{"formula": "trigonal Mg₂BaP₂", "sg": "P3̄m1", "case": "K atom occupying a Ba lattice site, growth conditions most conducive to defect formation", "xc": "r2SCAN+rVV10 with HSE06 band edges", "formation energy at the VBM for charge state 0 [eV]": 0.95, "formation energy at the VBM for charge state -1 [eV]": 0.99}
{"formula": "tetragonal Ir₂CuO₆", "sg": "P4₂/mnm", "case": "(100)-oriented surface, terminated by 2 O (out of 3 O), with O (out of 3 O) and CuIr₂ beneath", "xc": "r²SCAN", "surface energy [J m-2]": 1.86}
{"formula": "monoclinic ReNa₃Rb₂O₆", "sg": "C2/m", "case": "F atom occupying an O lattice site, Wyck. 4i, x/a = 0.3, y/b = 0, z/c = 0.67", "xc": "r2SCAN with HSE06 band edges", "remark": "further charges may be stable", "number of unpaired spins in charge state +1": 0.00, "number of unpaired spins in charge state 0": 1}
{"formula": "monoclinic CdCa₉O₁₀", "sg": "C2/m", "case": "electron trapped by its own lattice distortion", "xc": "r²SCAN", "polaron binding energy [eV]": 0.52, "Ec − Et [eV]": 1.74, "distortion energy E_dist [eV]": 1.22}
{"formula": "monoclinic MgB₂S₄O₁₆", "sg": "C2/c", "case": "(001)-oriented surface, O-terminated, with SO beneath, from the bulk band edges", "xc": "r²SCAN", "ionization potential [eV]": 9.70}
{"formula": "Nb₀.₅Cr₀.₅B₂", "sg": "P6/mmm", "case": "random solid solution", "xc": "r²SCAN", "mixing energy [meV per atom]": 22.2, "symmetric Margules parameter W [eV per shared site]": 0.266, "theoretical density [g cm⁻³]": 5.99, "relative volume of mixing ΔV_mix/V_Vegard [%]": 2.1}
{"formula": "tetragonal Pd₅Sc₄Ca", "sg": "P4/mmm", "case": "(101)-oriented surface, Sc-terminated, with Pd beneath", "xc": "r²SCAN", "work function [eV]": 3.56}
{"formula": "Ca4Al2Si2O11", "sg": "C2", "case": "Ti on Al's site", "xc": "r2SCAN with HSE06 band edges", "ZPL for capture of a valence-band hole (initial charge state 0) [eV]": 4.25, "E_rel (h⁺ capture at q = 0) [eV]": 1.26, "mean phonon energy Eph for capture of a hole by the 0 charge state [meV]": 86, "Huang–Rhys factor (lower bound) for hole capture in the 0 charge state": 14.7, "classical barrier for nonradiative hole capture in charge state 0 [eV]": 1.77, "PL peak position for radiative hole capture by the 0 charge state [eV]": 2.99}